Simulation summary

compound; system; functional; remark; defect-induced increase in the s-electron population of the atom's sphere
underdense amorphous InGaZnO₄ of density 5.53 g/cm³; "In atom (with a share of the trapped electrons; neighbours O at 2.18, 2.28 and 2.42 Å; nearest metal Ga at 3.05 Å; 3.42 Å from the defect) at interstitial H (charge -1; as a hydroxyl; nearest metals Zn at 2.4 Å, Zn at 2.5 Å, Zn at 2.6 Å, In at 3.3 Å and Ga at 3.4 Å)"; r2SCAN meta-GGA; "a learned potential made the glass; it may ionize in a larger cell; metals trap two of the electrons, and in HSE06 such forms are almost never as stable as charge +1; includes a lasting rearrangement of the glass"; 0.34